Calculated properties

We ran RPBE on a (2 0 -1)-oriented surface of Au7 Pd5 (space group C2/m, No. 12) and found that its surface energy is 0.86 J/m².